| formula | case | functional | remark | result |
|---|---|---|---|---|
| CoCl2* → CoCl* + Cl* step on CoSi2(111) with Si termination and 9.0 Cl per nm² preadsorbed | lateral cell area: 1.12 nm² | optB88-vdW//rev-vdW-DF2 | the same calculation in rev-vdW-DF2 missed its lab check on clean surfaces' barriers; the surface itself rearranges; the layer rearranges into a higher form than its reference, and a lower one may exist; the saddle has no imaginary mode on a rigid slab; may include a further rebuilding of the surface; the saddle is mainly another motion than the bond's breaking | activation barrier for the back reaction starting from separately adsorbed products 0.84 eV |
| dissociation of adsorbed CH3CH2I into adsorbed CH3CHI and H on Br-precovered Mo(110) (5.3 Br atoms per nm²) | lateral cell area: 1.12 nm² | rev-vdW-DF2 | this method missed its lab check on clean surfaces' barriers; an adsorbed state may be short-lived; the layer rearranges into a higher form than its reference, and a lower one may exist; the path may rise further; only an estimate, as no saddle converged; further bonds break past the saddle; the top lies below the separated reactants or products | activation barrier for the back reaction starting from separately adsorbed products -1.88 eV |
| the reaction HCOOH* → CHOH* + O* on Ru(0001) precovered with 0.6 cymene per nm² | 1.59 nm² cell, cymene: p-cymene | optB88-vdW//rev-vdW-DF2 | the same calculation in rev-vdW-DF2 missed its lab check on clean surfaces' barriers; an adsorbed state may be short-lived | activation barrier for the back reaction starting from separately adsorbed products 1.09 eV |
| dissociation of adsorbed Si2H6 into adsorbed SiH3SiH2 and H on F-precovered Ir(211) (12.8 F atoms per nm²) | lateral cell area: 1.09 nm² | r2SCAN+rVV10//rev-vdW-DF2 | the same calculation in rev-vdW-DF2 missed its lab check on clean surfaces' barriers; the layer rearranges into a higher form than its reference, and a lower one may exist; an adsorbate has partly split; an adsorbed state may be short-lived; the barrier may be too low, as DFT didn't follow the whole path; an earlier saddle may be higher | activation barrier for the back reaction starting from separately adsorbed products 1.95 eV |
| splitting of surface-bound SiH2I2 into surface-bound SiHI2 and H on the Ni/Si-terminated (111) face of NiSi already carrying 7.8 adsorbed nickel atoms per square nanometer | lateral cell area: 1.16 nm² | optB88-vdW//rev-vdW-DF2 | the same calculation in rev-vdW-DF2 missed its lab check on clean surfaces' barriers; an adsorbate has partly split; an adsorbed state may be short-lived; the path may rise further; only an estimate, as no saddle converged; further bonds break past the saddle; the top lies below the separated reactants or products | activation barrier for the back reaction starting from separately adsorbed products -0.23 eV |
| Si3H8* → SiH3SiH2SiH2* + H* on Ru/Si-terminated CsCl-type RuSi(110) with 14.4 Si/nm² preadsorbed | lateral cell area: 0.97 nm² | rev-vdW-DF2 | this method missed its lab check on clean surfaces' barriers; the surface itself rearranges | activation barrier for the back reaction starting from separately adsorbed products 1.15 eV |
| SiH3Cl* → SiH2Cl* + H* step on Ni-terminated δ-Ni2Si(100), indexed with b < a < c, at an Cl precoverage of 5.7 nm⁻² | lateral cell area: 1.05 nm² | RPBE//rev-vdW-DF2 | the barrier may be too high, as the path starts above the reactants' lowest state | activation barrier for the back reaction starting from separately adsorbed products 0.59 eV; energy of the activated complex relative to the reactant in the gas phase 0.06 eV; difference in gas-referenced transition-state energy between the covered and clean surfaces (covered − clean) 1.07 eV |
| MoCl* → Mo* + Cl* bond scission on Si-terminated Mo3Si (110) pre-covered with 5.9 Si nm⁻² | lateral cell area: 1.35 nm² | RPBE//rev-vdW-DF2 | the surface itself rearranges; the products may have a lower form, or attract; the top lies below the separated reactants or products | activation barrier for the back reaction starting from separately adsorbed products -0.15 eV |
| SiH3CH3(ads) → SiH2CH3(ads) + H(ads) on iPr-amd-precovered (1.3 nm⁻²) Co/Si-terminated CoSi(100) | 1.56 nm² cell, iPr-amd: N,N'-diisopropylacetamidinate | r2SCAN+rVV10//rev-vdW-DF2 | the same calculation in rev-vdW-DF2 missed its lab check on clean surfaces' barriers; the slab's lower magnetic state isn't used | activation barrier for the back reaction starting from separately adsorbed products 0.70 eV; energy of the activated complex relative to the reactant in the gas phase -1.18 eV |
| dissociation of adsorbed SiH2Cl2 into SiHCl2* and H* on Si-terminated WSi2(112) (tetragonal phase) bearing 4.8 CH3 per nm² | lateral cell area: 1.24 nm² | r2SCAN+rVV10//rev-vdW-DF2 | the same calculation in rev-vdW-DF2 missed its lab check on clean surfaces' barriers; the surface itself rearranges; the layer rearranges into a higher form than its reference, and a lower one may exist; the saddle is mainly another motion than the bond's breaking | activation barrier for the back reaction starting from separately adsorbed products 1.42 eV |
| conversion of one adsorbed H2O2 to 2 adsorbed OH species on the rhodium (111) surface precovered by CH2CHCH2 at an areal density of 3.0 per nm² | lateral cell area: 1.01 nm² | RPBE//rev-vdW-DF2 | - | activation barrier for the back reaction starting from separately adsorbed products 2.27 eV |